## Ga3P2As (P3m1, #156), +4.5% [11-20]/[0001] shear strain
PBEsol results
electron effective mass m*: 0.17 m₀